a free-standing (011) slab of polar orthorhombic (Pca21) ZrO₂ with 12 cation layers (polar along c, F⁻ addition (positive face) paired with O-to-F exchange (negative face), 1 of each per cell, in-plane area 38 Å²) was studied in r2SCAN+rVV10 (remark: not checked against measurements; the k-mesh can miss a band edge), where its χ (bulk CBM, P⁺ surface) equals 4.16 eV and its E_vac − E_CBM(bulk) at the negative polar face equals 2.08 eV.

a free-standing (011) film of 12 cation layers cut from polar orthorhombic (Pca21) Hf0.5Zr0.5O2 (polar axis c, Hf and Zr in alternate planes, with 1 × (OH⁻ added on the positive face and H⁺ added on the negative face) per 37 Å² cell) was studied in one-shot HSE06 on r2SCAN+rVV10 orbitals and geometries (remark: not checked against measurements; sensitive to the arrangement of H; the k-mesh can miss a band edge), where its χ (bulk CBM, P⁺ surface) equals 2.42 eV and its E_vac − E_CBM(bulk) at the negative polar face equals 1.02 eV.

a slab model of the monoclinic HfO₂ (111) surface (P21/c, free-standing, 5 cation layers) (clean surface) was studied in one-shot HSE06 on r2SCAN+rVV10 orbitals and geometries (remark: not checked against measurements; the k-mesh can miss a band edge), where its EA (bulk band edge, mean of both faces) equals 2.34 eV.